Computed values

## Cd₂HgZnS₄ [P1], neutral vacant S site (Va_{S}) (next to 1 Cd, 2 Hg and 1 Zn), calculated in a cell of 32 atoms
hybrid DFT (HSE06) results
theoretical largest gap near EF: 2.297 eV
theoretical HOMO-LUMO gap: 2.297 eV

## hexagonal InGaO₃ [P6₃/mmc], Cr incorporated on the Ga sublattice (Cr_{Ga}), substituted fraction x = 1/6
DFT-PBEsol results
theoretical largest gap near EF: 1.538 eV
expt.: undoped InGaO3 (β-Ga2O3 type, C2/m): band gap 3.3 eV (approximate)

## Au₄Mg₂SiGeS₆Se₂ [Cm]
hybrid DFT (HSE06) results
average nearest-neighbor distance around Si (CN = 4): 2.180 angstrom
average nearest-neighbor distance around Ge (CN = 4): 2.269 angstrom

## Sb₂SSe₂ [C2/m]
r²SCAN+D3(BJ) results
bulk elastic modulus: 36 GPa

## Ga₃Al₂B₃P₈ [P222], Ge incorporated on the Ga sublattice (Ge_{Ga}) (site 2 of 2), substituted fraction x = 1/6
MACE-MPA-0+D3(BJ) (machine-learned potential) results
substitution energy: 0.6 eV

## ZrPtSe₄ [C2/m], free-standing 2D crystal, 1L
HSEsol results
CBM depth below vacuum: 4.6 eV

## Ag4Cu [P4/nmm], (100) surface, 4.3 Å film
HSE12 results
remark: doubtful: it includes the strain energy of another functional's geometry
surface energy: 1.0 J m-2

## GaAl₄NAs₄ [Cm]
DFT (r2SCAN) results
theoretical largest gap near EF: 0.978 eV
theoretical HOMO-LUMO gap: 0.978 eV

## RbSc₅Te₈ [C2/m]
DFT (r2SCAN) results
formation energy per atom: -1.5 eV atom⁻¹

## Sr₂Ag₄BiSb₃ [C222], Si incorporated on the Sb sublattice (Si_{Sb}) (4-fold site), substituted fraction x = 1/9
DFT-PBEsol results
remark: doubtful
substitution energy: 0.7 eV

## Sr3Bi2 [P-3m1], (11-20) surface, 11.2 Å film
HSEsol results
theoretical electronic band gap: 0.6 eV

## CsCl-type ScPt, (110) surface, 9.2 Å thick film
hybrid DFT (HSE06) results
theoretical electronic band gap: 0.0 eV
expt.: bulk ScPt (CsCl type, Pm-3m): band gap 0 eV (a metal, no gap)

## Ru2CoNi3 [P3m1], (11-20) surface, 5.2 Å film
DFT-PBEsol results
vacuum work function: 4.6 eV

## Mo₃Re₂S₇Te₃ [Cm], free-standing 2D crystal, 2-layer-thick film
r²SCAN+D3(BJ) results
theoretical electronic band gap: 0.0 eV

## TaWMo₂N₄ [C2], neutral N interstitial (Nᵢ), calculated in a cell of 24 atoms
DFT (r2SCAN) results
D(E) averaged from about 0.4 eV below to about 0.4 eV above EF: 0.378 states/eV per atom

## Ti₄TaV₃N₄ [I4mm]
DFT (r2SCAN) results
ρ_calc: 6.994 g/cm^3
average nearest-neighbour interatomic distance: 2.003 angstrom
unit-cell edge length a: 4.341 angstrom
c lattice constant: 14.64 angstrom
mean nearest-neighbour distance of V: 1.957 angstrom
mean nearest-neighbour distance of Ta: 2.064 angstrom

## Ta₉Co₂S₆ [P6̄2m], Ni incorporated on the Co sublattice (Ni_{Co}), substituted fraction x = 1/4
AM05 results
remark: doubtful: it includes the strain energy of another functional's geometry
substitution energy: 0.0 eV

## Au₂Sb [P6₃/mmc], (0001) surface, 17.1 Å thick film
rVV10 results
vacuum work function: 4.9 eV

## Nb₂AuC [R3̄m], neutral Nb interstitial (Nbᵢ), calculated in a cell of 28 atoms
HISS results
D(E) averaged from about 0.4 eV below to about 0.4 eV above EF: 0.380 states/eV per atom

## MnFeSi [P-62m]
OFR2 results
D(E) averaged from about 0.4 eV below to about 0.4 eV above EF: 0.696 states/eV per atom
spin polarisation of the electronic states near the Fermi level: -12.45 %
largest atomic spin magnetic moment: 3.014 μ_B

## TiCoSn [P6₃/mmc], (101̄0) surface, 11.4 Å thick film
DFT-PBEsol results
D(E) averaged from about 0.2 eV below to about 0.2 eV above EF: 1.140 states/eV per atom

## YScInAl [F4̄3m], neutral Al-on-Y antisite (Al_{Y}), 32-atom cell, μi = μi(pure element)
r²SCAN+D3(BJ)-ATM+SOC results
remark: doubtful: it includes the strain energy of another functional's geometry
ΔEf: 1.3 eV

## NaSr₄B₃N₆ [Im3̄m]
hybrid DFT (HSE06) results
theoretical largest gap near EF: 3.111 eV
theoretical HOMO-LUMO gap: 3.111 eV

## Ca₅S₄Se [C2/m], (110) surface, 7.6 Å thick film
DFT (LDA) results
remark: doubtful: it includes the strain energy of another functional's geometry
surface energy: 1.1 J m-2